First-principles data

HSE06 predicts that Mg2YPt2 (space group I4/mmm) has a lowest optical-branch frequency at the BZ center (negative for an imaginary mode) of 82.98 cm⁻¹.